Calculated properties

ligand substitution in aqueous medium according to [Ag(H₂O)₅]⁺ + C₂H₃O₂⁻ → [Ag(C₂H₃O₂)(H₂O)₂] + 3 H₂O, ligand, in any protonation state: acetate; r²SCAN-D4/SMD//B3LYP-D4 with no outer waters (remark: the same calculation in ωB97M-V/SMD missed its lab check; the method's mean absolute error on like measurements is 8.8 log units; a structure keeps a stray imaginary mode); log10 of the binding constant at 25 °C: 6.2
[Ni(H₂O)₆]²⁺ + C₂H₄NO₂⁻ = [Ni(C₂H₄NO₂)(H₂O)₄]⁺ + 2 H₂O (aqueous), ligand, in any protonation state: acetohydroxamate; r²SCAN-D4/SMD//B3LYP-D4 with 12 explicit outer waters (remark: the same calculation in ωB97M-V/SMD missed its lab check; the method's mean absolute error on like measurements is 1.9 log units); log10 of the binding constant at 25 °C: 9.2
ligand substitution in aqueous medium according to [Ga(HO₂)₂(H₂O)₄]⁺ + HO₂⁻ → [Ga(HO₂)₃(H₂O)₂] + 2 H₂O, ligand, in any protonation state: peroxide; PBE0-D3(BJ)/SMD//B3LYP-D4 with no outer waters (remark: the same calculation in ωB97M-V/SMD missed its lab check; the method's mean absolute error on like measurements is 8.8 log units); log10 of the binding constant at 25 °C: 17.0
[Ga(H₂O)₆]³⁺ + C₂H₂N₃⁻ ⇌ [Ga(C₂H₃N₃)(OH)(H₂O)₄]²⁺ + H₂O in water, ligand, in any protonation state: 1,2,3-triazole; DLPNO-CCSD(T)/CBS//B3LYP-D4 plus ωB97M-V/SMD solvation with no outer waters (remark: the same calculation in ωB97M-V/SMD missed its lab check; the method's mean absolute error on like measurements is 9.5 log units); log10 of the binding constant at 25 °C: 18.5
the aqueous equilibrium [Fe(H2O)6]³⁺ + CHN4⁻ ⇌ [Fe(CH2N4)(OH)(H2O)4]²⁺ + H2O, ligand, in any protonation state: tetrazolate; ωB97M-V/C-PCM//B3LYP-D4 with no outer waters (remark: the same calculation in ωB97M-V/SMD missed its lab check); log10 of the binding constant at 25 °C: 21.8
complexation reaction [Ag(H₂O)₄]⁺ + I⁻ → [AgI(H₂O)] + 3 H₂O in water; r²SCAN-D4/SMD//B3LYP-D4 with 12 explicit outer waters (remark: the same calculation in ωB97M-V/SMD missed its lab check; the method's mean absolute error on like measurements is 1.9 log units); log10 of the binding constant at 25 °C: 5.2
ligand exchange reaction [Cu(H₂O)₆]²⁺ + CH₅N → [Cu(CH₅N)(H₂O)₅]²⁺ + H₂O in water, ligand, in any protonation state: methylamine; PBE0-D3(BJ)/SMD//B3LYP-D4 with 12 explicit outer waters (remark: the same calculation in ωB97M-V/SMD missed its lab check; the method's mean absolute error on like measurements is 2.2 log units); log10 of the binding constant at 25 °C: 7.9
reaction [Mg(H₂O)₆]²⁺ + H₃SiO₄⁻ ⇌ [Mg(H₃SiO₄)(H₂O)₅]⁺ + H₂O in aqueous solution, ligand, in any protonation state: silicate; PBE0-D3(BJ)/SMD//B3LYP-D4 with no outer waters (remark: the same calculation in ωB97M-V/SMD missed its lab check; the method's mean absolute error on like measurements is 8.8 log units); log10 of the binding constant at 25 °C: 8.3